Computed values

formula; symmetry; case; method; result
AgAlSe0.208S1.792; I-42d, No. 122; random substitutional alloy; r²SCAN; "mean nearest neighbour distances (Ag–S) 2.57 Å; mean nearest neighbour distances (Ag–Se) 2.67 Å; mean nearest neighbour distances (Al–S) 2.26 Å; mean nearest neighbour distances (Al–Se) 2.38 Å"
SrFe0.75Mo0.25O3; P4/mmm, No. 123; random substitutional alloy; r²SCAN+U; "mean nearest neighbour distances (Mo–O) 1.92 Å; mean nearest neighbour distances (Fe–O) 1.99 Å"
Sr0.35Ba0.65MoO4; I41/a, No. 88; random substitutional alloy; r²SCAN; "mean nearest neighbour distances (Ba–O) 2.75 Å; mean nearest neighbour distances (Sr–O) 2.64 Å"
Co2Mn0.25Ti0.75Sn; Fm-3m, No. 225; random substitutional alloy; r²SCAN; "mean nearest neighbour distances (Co–Mn) 2.63 Å; mean nearest neighbour distances (Co–Ti) 2.61 Å"
Ag2.25Ni0.75Pt; Pm-3m, No. 221; random substitutional alloy; r²SCAN; "mean nearest neighbour distances (Ni–Ni) 2.65 Å; mean nearest neighbour distances (Ni–Ag) 2.82 Å; mean nearest neighbour distances (Ni–Pt) 2.73 Å; mean nearest neighbour distances (Ag–Ag) 2.82 Å; mean nearest neighbour distances (Ag–Pt) 2.83 Å"
Y1.792Lu0.208O3; Ia-3; random alloy; r²SCAN; "mean nearest neighbour distances (Y–O) 2.28 Å; mean nearest neighbour distances (Lu–O) 2.25 Å"
BeSe0.108Te0.892; F-43m, No. 216; random substitutional alloy; r²SCAN; "mean nearest neighbour distances (Be–Te) 2.44 Å; mean nearest neighbour distances (Be–Se) 2.30 Å"
CuGaS0.5Se1.5; I-42d; random alloy; r²SCAN; "mean nearest neighbour distances (Cu–S) 2.29 Å; mean nearest neighbour distances (Cu–Se) 2.41 Å; mean nearest neighbour distances (Ga–S) 2.32 Å; mean nearest neighbour distances (Ga–Se) 2.42 Å"
Cr0.5Ta1.5AlC; P63/mmc, No. 194; random substitutional alloy; r²SCAN; "mean nearest neighbour distances (Ta–C) 2.16 Å; mean nearest neighbour distances (Cr–C) 2.09 Å"
FeGaO3; R-3c, No. 167; random substitutional alloy; r²SCAN+U; "mean nearest neighbour distances (Fe–O) 2.03 Å; mean nearest neighbour distances (Ga–O) 2.01 Å"
Ta2Ni0.5Si0.5; I4/mcm, No. 140; random substitutional alloy; r²SCAN; "mean nearest neighbour distances (Ta–Ni) 2.62 Å; mean nearest neighbour distances (Ta–Si) 2.65 Å; mean nearest neighbour distances (Ni–Ni) 2.44 Å; mean nearest neighbour distances (Ni–Si) 2.43 Å; mean nearest neighbour distances (Si–Si) 2.56 Å"
Zr3Si0.5As0.5; P42/n; random alloy; r²SCAN; "mean nearest neighbour distances (Zr–Si) 2.82 Å; mean nearest neighbour distances (Zr–As) 2.84 Å"